Simulation summary

We ran RPBE on grain-boundary Pd in fcc Cu (Σ9 asymmetric tilt, planes (111)/(-1-15), axis [1-10]) (A = 1.00 nm² per solute) (remark: only its sign in r2SCAN was checked against measurements) and found that its Rice-Wang change in the work of separation per solute atom (negative if embrittling) (solute at its most stable site on either fracture surface) is 0.02 eV.

When Co at the Ir(111)/TaN(0001) coincidence interface with N-terminated WC-type TaN (one solute atom per 1.02 nm², with TaN strained 2.7% and 2.7% to fit a 16:13 surface-cell match at 13.9° rotation) is calculated with PBEsol (remark: the same calculation in r2SCAN missed its lab check; an idealized interface, with no sites tried inside the TaN; the fracture surfaces are metastable), the Rice-Wang change in the work of separation per solute atom (negative if embrittling) (solute on the Ir fracture surface) is -0.96 eV.